| formula | symmetry | system | functional | remark | result |
|---|---|---|---|---|---|
| NbB2 | P6/mmm | interstitial Re | PBEsol on r²SCAN geometries | not checked against measurements; it pushes an atom of B off its site | E_sol(Re) vs. bulk Re 8.94 eV |
| amorphous In-Zn mixed oxide with a molar In-to-Zn ratio of 1:3 | - | Zn atom (neighbours O at 1.88, 1.90 and 1.96 Å; nearest metal Zn at 2.58 Å; 2.14 Å from the defect) with the most spin in its sphere at an O vacancy holding one H (charge 0; as H on metal; the missing O was bonded to 1 In and 3 Zn; nearest metals Zn at 1.6 Å, In at 2.1 Å, Zn at 2.1 Å, Zn at 2.1 Å and Zn at 3.1 Å) | r2SCAN meta-GGA | a learned potential made the glass; it may ionize in a larger cell; this form is never the stable one in HSE06 | s-like net spin within the atom's PAW radius 0.031 electrons; p contribution to the atom's net spin in its projector augmented-wave (PAW) sphere 0.047 electrons; d-orbital spin population in the atom's PAW sphere 0.012 electrons |